DFT results

SrFeRhAs2 [C2] by HSE06 (remark: doubtful: it includes the strain energy of another functional's geometry) => relative energy vs. I-4m2 ordering -24.45 meV atom⁻¹
CaCoNiSi2 [P4_2/mmc] by SevenNet-0 (machine-learned potential) => relative energy vs. I-4m2 ordering -0.155 meV atom⁻¹
LaPdPtGe2 [F222], F222 order by MACE-MPA-0 (machine-learned potential) (remark: doubtful: the cells may differ in a second way, such as a distortion that only some of them made, so their differences needn't come from the stated change) => relative energy vs. I-4m2 ordering 1.208 meV atom⁻¹
MgLaIrGe2 [C2] by r2SCAN+SOC (remark: doubtful: it includes the strain energy of another functional's geometry) => relative energy vs. I-4m2 ordering 16.77 meV atom⁻¹
CaCoRuGe2 [C2] by r2SCAN => relative energy vs. I-4m2 ordering -3.874 meV atom⁻¹
BaZnGa2Ge [C2] by OFR2 (remark: doubtful: it includes the strain energy of another functional's geometry) => relative energy vs. I-4m2 ordering -10.79 meV atom⁻¹
HfZrGa2 [I4_1md] by vdW-DF2 (remark: doubtful: it includes the strain energy of another functional's geometry) => relative energy vs. I-4m2 ordering -2.275 meV atom⁻¹
RuNi2Pt2Pd [I4mm] by HSE06 (remark: doubtful: it includes the strain energy of another functional's geometry) => relative energy vs. I-4m2 ordering 31.69 meV atom⁻¹